Relaxed structures from a DFT study of the etch step (*Ge)(*Si)GeCl2 + H(g) → (*Ge)GeHCl2 + *Si• (H• breaking the Ge-Si back bond, from the Ge side; once the site has reacted with 1 Cl2) on Si0.5Ge0.5(100)-(2×1), with one Cl on each dimer atom

They can include metastable forms, forms that only their symmetry keeps from distorting, and reference structures, such as a clean host or a free molecule. Many lattices were held, and may come from another functional. Learned potentials proposed many of the starting structures, and made any amorphous part.

A slab (10 Cl, 28 Ge, 17 H and 28 Si atoms, net moment 1 μB), relaxed in r2SCAN+rVV10 with the first 32 atoms held:
83
Lattice="11.0667 0 0 0 11.0667 0 0 0 25" pbc="T T F"
H 3.596 0.844 6.008
H 9.13 0.837 6.005
H 4.705 1.918 6.013
H 10.255 1.961 6.027
H 0.814 3.578 6.035
H 6.37 3.603 6.013
H 1.926 4.693 6.019
H 7.489 4.716 6.039
H 9.122 6.337 6.039
H 3.593 6.367 6
H 4.722 7.495 6.027
H 10.248 7.492 6.04
H 0.82 9.111 6.042
H 6.348 9.117 6.04
H 1.931 10.231 6.012
H 7.464 10.232 6.009
Ge 2.767 0 6.954
Ge 8.3 0 6.954
Si 0 2.767 6.954
Ge 5.533 2.767 6.954
Ge 2.767 5.533 6.954
Si 8.3 5.533 6.954
Si 0 8.3 6.954
Si 5.533 8.3 6.954
Si 1.383 1.383 8.337
Ge 6.917 1.383 8.337
Si 4.15 4.15 8.337
Ge 9.683 4.15 8.337
Si 1.383 6.917 8.337
Si 6.917 6.917 8.337
Ge 4.15 9.683 8.337
Ge 9.683 9.683 8.337
Si 2.723 2.809 9.656
Si 0.045 5.532 9.704
Ge 5.515 5.541 9.718
Ge 2.752 8.276 9.742
Si 8.296 8.279 9.702
Si 5.548 11.044 9.714
Ge 11.063 0.033 9.762
Ge 8.322 2.747 9.782
Ge 4.109 1.388 10.983
Si 1.358 4.135 11.089
Si 6.922 4.175 11.054
Ge 9.717 6.909 11.087
Ge 6.907 9.637 11.138
Si 1.412 9.704 11.072
Si 9.695 1.385 11.211
Ge 4.143 6.916 11.232
Ge 5.543 2.764 12.368
Si 8.24 5.542 12.39
Si 2.765 11.051 12.376
Si 0.012 2.785 12.504
Ge 0.088 8.361 12.514
Ge 2.701 5.463 12.61
Si 5.533 8.31 12.625
Ge 8.319 11.028 12.612
Si 1.421 1.352 13.735
Ge 9.568 4.146 13.826
Si 4.101 9.76 13.797
Ge 6.786 1.353 13.931
Ge 4.219 4.085 13.938
Si 6.929 6.842 13.878
Si 9.751 9.629 13.95
Ge 1.298 6.857 14.078
Si 4.941 0.414 15.129
Ge 3.235 2.174 15.09
Ge 7.697 3.257 15.147
Si 6.046 5.05 15.145
Si 10.428 5.913 15.133
Ge 8.785 7.752 15.12
Si 0.151 11.032 15.113
Cl 4.464 8.062 16.11
Ge 2.625 6.878 16.173
H 3.068 5.415 16.301
Cl 1.517 10.012 16.26
Cl 10.148 1.11 16.409
Cl 10.716 5.209 17.035
Cl 5.457 0.038 17.073
Cl 2.609 2.648 17.117
Cl 5.71 5.332 17.149
Cl 8.268 8.284 17.159
Cl 7.915 2.951 17.29
Cl 1.899 7.402 18.121

A slab (10 Cl, 28 Ge, 17 H and 28 Si atoms, net moment 1 μB), relaxed in r2SCAN+rVV10 with the first 32 atoms held:
83
Lattice="11.0667 0 0 0 11.0667 0 0 0 27.5" pbc="T T F"
H 3.596 0.844 6.008
H 9.13 0.837 6.005
H 4.705 1.918 6.013
H 10.255 1.961 6.027
H 0.814 3.578 6.035
H 6.37 3.603 6.013
H 1.926 4.693 6.019
H 7.489 4.716 6.039
H 9.122 6.337 6.039
H 3.593 6.367 6
H 4.722 7.495 6.027
H 10.248 7.492 6.04
H 0.82 9.111 6.042
H 6.348 9.117 6.04
H 1.931 10.231 6.012
H 7.464 10.232 6.009
Ge 2.767 0 6.954
Ge 8.3 0 6.954
Si 0 2.767 6.954
Ge 5.533 2.767 6.954
Ge 2.767 5.533 6.954
Si 8.3 5.533 6.954
Si 0 8.3 6.954
Si 5.533 8.3 6.954
Si 1.383 1.383 8.337
Ge 6.917 1.383 8.337
Si 4.15 4.15 8.337
Ge 9.683 4.15 8.337
Si 1.383 6.917 8.337
Si 6.917 6.917 8.337
Ge 4.15 9.683 8.337
Ge 9.683 9.683 8.337
Si 2.728 2.794 9.674
Si 0.048 5.523 9.697
Ge 5.534 5.531 9.724
Ge 2.754 8.277 9.738
Si 8.277 8.293 9.683
Si 5.534 11.058 9.707
Ge 11.065 0.045 9.765
Ge 8.324 2.75 9.784
Ge 4.099 1.364 11.026
Ge 9.689 6.908 11.026
Si 1.357 4.128 11.098
Si 6.933 4.165 11.078
Si 1.396 9.691 11.063
Ge 6.913 9.676 11.113
Si 9.708 1.413 11.219
Ge 4.156 6.916 11.218
Ge 5.522 2.781 12.396
Si 8.29 5.537 12.389
Ge 0.044 8.327 12.447
Si 2.751 11.002 12.413
Ge 8.306 0.009 12.594
Si 0.032 2.786 12.555
Ge 2.69 5.491 12.596
Si 5.567 8.327 12.577
Si 1.42 1.305 13.791
Si 6.964 6.872 13.814
Si 4.137 9.711 13.841
Ge 9.644 4.222 13.904
Si 9.726 9.642 13.87
Ge 6.807 1.405 13.959
Ge 4.161 4.096 13.954
Ge 1.331 6.952 14.017
H 3.28 8.783 14.64
Ge 3.244 2.144 15.119
Si 6.011 5.126 15.055
Ge 8.779 7.809 15.097
Si 0.082 10.988 15.131
Si 4.99 0.406 15.155
Ge 7.698 3.353 15.164
Si 10.505 6.064 15.184
Cl 1.271 9.815 16.317
Cl 10.042 1.11 16.371
Cl 5.673 5.679 17.031
Cl 2.614 2.583 17.144
Cl 8.228 8.394 17.109
Cl 5.483 11.029 17.083
Cl 10.821 5.56 17.154
Cl 7.89 3.148 17.319
Ge 2.903 6.186 17.317
Cl 3.519 8.216 17.944
Cl 2.759 5.295 19.311

A slab (10 Cl, 28 Ge, 17 H and 28 Si atoms, net moment 1 μB), relaxed in r2SCAN+rVV10 with the first 32 atoms held:
83
Lattice="11.0667 0 0 0 11.0667 0 0 0 27.5" pbc="T T F"
H 3.596 0.844 6.008
H 9.13 0.837 6.005
H 4.705 1.918 6.013
H 10.255 1.961 6.027
H 0.814 3.578 6.035
H 6.37 3.603 6.013
H 1.926 4.693 6.019
H 7.489 4.716 6.039
H 9.122 6.337 6.039
H 3.593 6.367 6
H 4.722 7.495 6.027
H 10.248 7.492 6.04
H 0.82 9.111 6.042
H 6.348 9.117 6.04
H 1.931 10.231 6.012
H 7.464 10.232 6.009
Ge 2.767 0 6.954
Ge 8.3 0 6.954
Si 0 2.767 6.954
Ge 5.533 2.767 6.954
Ge 2.767 5.533 6.954
Si 8.3 5.533 6.954
Si 0 8.3 6.954
Si 5.533 8.3 6.954
Si 1.383 1.383 8.337
Ge 6.917 1.383 8.337
Si 4.15 4.15 8.337
Ge 9.683 4.15 8.337
Si 1.383 6.917 8.337
Si 6.917 6.917 8.337
Ge 4.15 9.683 8.337
Ge 9.683 9.683 8.337
Si 2.723 2.81 9.656
Si 0.043 5.534 9.702
Ge 5.519 5.539 9.718
Ge 2.753 8.276 9.74
Si 8.296 8.28 9.7
Si 5.547 11.046 9.711
Ge 11.062 0.035 9.76
Ge 8.322 2.747 9.78
Ge 4.11 1.389 10.983
Si 1.358 4.14 11.085
Si 6.924 4.175 11.053
Ge 9.716 6.912 11.083
Ge 6.911 9.643 11.133
Si 1.411 9.705 11.068
Si 9.698 1.388 11.208
Ge 4.147 6.919 11.229
Ge 5.54 2.77 12.367
Si 8.24 5.546 12.386
Si 2.761 11.053 12.374
Si 0.011 2.793 12.497
Ge 0.082 8.367 12.509
Ge 2.701 5.469 12.605
Si 5.537 8.318 12.618
Ge 8.32 11.035 12.609
Si 1.418 1.362 13.729
Ge 9.567 4.152 13.823
Si 4.106 9.767 13.789
Ge 6.788 1.363 13.929
Ge 4.214 4.091 13.935
Si 6.929 6.847 13.872
Si 9.748 9.632 13.949
Ge 1.295 6.864 14.068
Si 4.946 0.419 15.121
Ge 3.235 2.176 15.085
Ge 7.696 3.267 15.145
Si 6.042 5.058 15.139
Si 10.431 5.918 15.129
Ge 8.782 7.755 15.12
Si 0.151 11.04 15.102
Cl 4.466 8.066 16.095
Ge 2.619 6.895 16.163
Cl 1.547 10.035 16.228
H 3.058 5.432 16.305
Cl 10.147 1.101 16.413
Cl 10.739 5.209 17.027
Cl 5.461 0.038 17.065
Cl 2.614 2.647 17.114
Cl 5.705 5.337 17.143
Cl 8.251 8.284 17.155
Cl 7.926 2.969 17.288
Cl 1.887 7.441 18.103
